First-principles data

Calculations on HgBr3 [C2] with LDA (remark: doubtful: it includes the strain energy of another functional's geometry) yield a formation energy per atom of -0.6 eV/atom.
With HISS, we obtain for BaSrCd₄Ag₂Zn₂ [Amm2] a theoretical electronic band gap of 0.0 eV.
Calculations on alpha-quartz GeO2 [P3121] (-1.5% biaxial strain in the (0001) plane) with r2SCAN yield a unit cell dimension a of 4.913 Å, a unit-cell parameter c of 5.714 Å, a density of 4.363 g cm⁻³, an average distance from each atom to its closest neighbor of 1.742 Å, a shortest O–X distance (X in the first shell) of 1.742 Å and a maximum distance from O to its first-shell neighbors of 1.749 Å. Measurements on unstrained GeO2 (hexagonal quartz-like, P3121) find a density of 4.28 g/cm³. Measurements on unstrained GeO2 (hexagonal, P3121) find a = 4.982, c = 5.659 Å.
Calculations on Zr5ScC3 [Cm] with PBEsol yield an atomic volume of 17 Å³/atom.
With LDA, we obtain for SnNiSb [F-43m] a formation energy per atom of 0.0 eV/atom.
With HSE06, we obtain for GaAlB3N5 [R3m] (+0.75% biaxial strain in the (0001) plane) an atomic volume of 8 Å³/atom.
With MS0, we obtain for Mg5Si [P-62m] a formation energy per atom of 0.1 eV/atom.
Calculations on Ba2Ni [R-3m] with r2SCAN yield an atomic volume of 43 Å³/atom.